{"compound": "I6 La1 Li3", "space_group": "C2/m", "method": "PBE0", "Eg (PBE0) [eV]": 4.76}